Calculated properties

## COOH adsorbed on Rh(111) precovered with 1.9 (MeCp) per nm², 1.57 nm² cell
RPBE//rev-vdW-DF2 results
remark: the same calculation in rev-vdW-DF2 missed its lab check on clean surfaces; the clean surface's cell may differ in width
change in adsorption energy from the clean surface (positive if weaker): 0.07 eV

## wurtzite AlN (space group P6$_3$mc), beryllium–sulfur defect pair ($\mathrm{Be_{Al}}$–$\mathrm{S_{N}}$), lowest-energy configuration for each charge state
HSE results
remark: not checked against measurements
lowest principal value of the elastic dipole (positive if it expands the crystal) (charge +1, Fermi level at the valence band top): 7.9 eV
middle principal value of the elastic dipole (positive if it expands the crystal) (charge +1, Fermi level at the valence band top): 10.6 eV
highest principal value of the elastic dipole (positive if it expands the crystal) (charge +1, Fermi level at the valence band top): 18.4 eV

## monoclinic HfO$_2$, tin–tantalum defect pair ($\mathrm{Sn_{Hf}}$–$\mathrm{Ta_{Hf}}$), charge 0, spin 1/2, about C1 symmetry, nucleus: O with 3 Hf at 2.10 to 2.21 Å and 1 Sn at 2.36 Å, 2.36 Å from the atom with the most spin
HSE results
remark: this charge is never the stable one
isotropic ¹⁷O hyperfine coupling a: -65.9 MHz
axial ¹⁷O hyperfine coupling b (A∥ = a + 2b): -7.12 MHz
quadrupole coupling eQVzz/h of ¹⁷O: -1.40 MHz
field-gradient asymmetry η: 0.21
net spin on the atom (in its Voronoi cell): 0.061 electrons
net s spin on the atom (in its PAW sphere): 0.007 electrons

## OH/H-terminated Si$_{0.5}$Ge$_{0.5}$(100) (OH on Si and H on Ge of each dimer, alternating sides along the row), F atom (in F4S, which has no bond to the surface; bonded to S; accepting an H bond from O; one of 2 alike) of reacted SF6 (split into F4S (with no bond to the surface) and 2 × F (on Si)), adsorbed at an areal density of 0.82/nm²
r²SCAN on r²SCAN+rVV10 geometries results
remark: one random arrangement of the alloy; other products may be lower
Bader charge of F (ground state): -0.67 e
range of the initial-state F 1s shifts over the like atoms (highest less lowest): 0.69 eV

## amorphous InGaZnO$_4$ surface carrying 6.9 × 10¹⁴ OH/cm², band of the Si-H stretch of SiH2 bonded to N and O (the higher in wavenumber of 2 such; one mode per cell) at the reacting site before the step O-SiH2(NHtBu)* + H2O → O-SiH2(OH)* + tBuNH2 (earlier: SiH2(NHtBu)2 binds at O-H and loses NHtBu as tBuNH2), 1.2 nm² per periodic cell
GGA-PBEsol results
remark: one small patch, and a learned potential made the glass
mean length of the stretching bonds: 1.492 Å

## monolayer AgLaP2Se6 in the CuInP2S6 structure, paraelectric phase, on the ferroelectric lattice
r²SCAN results
remark: not checked against measurements
energy relative to the polar form: 94 meV per 10-atom cell

## amorphous Ga-Zn-O with Ga:Zn = 2:1, O atom (bonded to 1 Ga and 3 Zn; 3.86 Å from the defect) at an O vacancy (charge +2; the missing O was bonded to 3 Ga; nearest metals Ga at 2.5 Å, Ga at 3.3 Å, Zn at 3.3 Å, Zn at 3.4 Å and Ga at 3.5 Å)
HSE06 on r²SCAN geometries results
remark: such values missed their lab check; a learned potential made the glass; includes a lasting rearrangement of the glass; the sign means little, as η is near 1
quadrupole coupling C_Q of ¹⁷O: -0.74 MHz

## O-site N near the a-Al$_2$O$_3$/a-InGaZn$_4$O$_7$ interface, layer: amorphous InGaZn$_4$O$_7$, distance from interface 1: 2.2 Å, bonded atoms: 4 Zn
HSE results
remark: one site in one model; this method missed its lab check
effective correlation energy U (charge 0): 1.07 eV

## β-Ga$_2$O$_3$ (space group C2/m), carbon–sulfur defect pair ($\mathrm{C_{O}}$–$\mathrm{S_{O}}$), charge 0, on the O site with 3 Ga at 1.84 to 1.94 Å, atom: Ga with 5 O at 1.95 to 2.26 Å and 1 C at 1.98 Å, 2.0 Å from the defect
PBEsol ΔSCF on r²SCAN geometries results
remark: such values missed their lab check, which had only other elements
core-level Ga 2p binding-energy shift (relative to the same site in the perfect crystal): -0.34 eV
core-level Ga 2p binding-energy shift (relative to the mean over Ga's sites in the perfect crystal): -0.40 eV

## Al$_8$SbAs$_7$ (space group F-43m), tantalum on the aluminum site, ordered alloy, 16e Wyckoff site, 4-fold As coordination, average bond length 2.48 Å
HSE results
remark: spin-orbit coupling matters here, and is left out; less sure for a partly filled d or f shell; a charge may not be stable
transition level above valence band (+2/+1): 0.16 eV
transition level below conduction band (+2/+1): 1.51 eV

## scission by aqueous HF$_2$⁻ of the Ge–N bond in a GeF$_3$-NHGe(OH)$_3$ cluster modeling the oxidized surface of germanium nitride, 3 extra explicit H2O, [etchant] = 1 M, associative alternative to the lowest pathway found
LC-ωPBE-D3(BJ)/SMD//B3LYP-D4 results
remark: this method missed its lab check; rough, as a constrained structure stands in for a saddle
Gibbs energy barrier at 25 °C (largest rise from the reactants or any minimum reached first): 51.0 kJ/mol

## amorphous SiO$_2$ surface carrying 4.1 × 10¹⁴ OH/cm², band of the O-H stretch of weakly hydrogen-bonded OH bonded to Hf and Si (one mode per cell) at the reacting site after the step (O)2HfCl2* + H2O → (O)2HfCl(OH)* + HCl (earlier: HfCl4 binds at O-H and loses Cl as HCl, then the grafted group loses Cl as HCl to another O-H), 1.5 nm² per periodic cell
GGA-PBEsol results
remark: such values missed their lab check in r2SCAN+rVV10; one small patch, and a learned potential made the glass; the product may have lower forms
harmonic wavenumber: 3453 cm-1

## Ca,Nb-codoped polar orthorhombic ZrO$_2$ (Pca2₁) with 6.25% Ca and 12.5% Nb on the cation sites, zero stress, single Zr$_{26}$Nb$_4$Ca$_2$O$_{64}$ SQS, homogeneous polarization switching via the tetragonal phase
r²SCAN+rVV10 results
remark: not checked against measurements
switching barrier: 30.5 meV per formula unit
energy of the reversed state relative to the start, with the dopants left in place: -14.4 meV per formula unit
spontaneous polarization (half the charge switched along c): 52.1 μC/cm²

## SiOCN (amorphous, 11 at% H, model formula Si$_{40}$O$_{40}$N$_{18}$C$_{10}$H$_{14}$), reaction Si-C + H2S → Si-SH + H-C of one molecule with one Si-C bond, at a 1.98 Å bond chosen for low transition-state and product energies, attacked Si: 2 O + 1 N + 1 C, leaving C: 2 H + 2 Si at 97°, 109° and 140° to the bond
rev-vdW-DF2 on r²SCAN+rVV10 geometries results
remark: barely checked against measurements; the glass is a bond-switching model; probably about 0.2 eV too low, to judge by coupled cluster on molecules
activation barrier (from the molecule's lowest state beside the bond): 1.06 eV

## 4H-SiC (space group P6$_3$mc), carbon–chlorine defect pair ($\mathrm{C_{Si}}$–$\mathrm{Cl_{C}}$), hk pair with h on the C sublattice and k on the Si sublattice, net magnetic moment 0 μB when the charge is +1 and 1 μB when it is 0
DD-r²SCAN + one-dimensional multiphonon theory with HSE06 coupling results
remark: from an extrapolated curve; near or past the s-wave limit, so it only shows fast capture; such values missed their lab check badly, and real capture can be far faster
direct multiphonon capture cross-section at 300 K (electron capture at charge +1): 3.9e-13 cm²

## amorphous Ga-Zn-O with Ga:Zn = 5:1, O atom (bonded to 3 Ga; 3.92 Å from the defect) at interstitial H (charge -1; as a hydroxyl; nearest metals Ga at 2.4 Å, Ga at 2.6 Å, Zn at 2.6 Å, Ga at 2.7 Å and Zn at 2.9 Å)
HSE06 on r²SCAN geometries results
remark: such values missed their lab check; a learned potential made the glass; metals trap two of the electrons; includes a lasting rearrangement of the glass; the sign means little, as η is near 1
quadrupole coupling C_Q of ¹⁷O: 5.51 MHz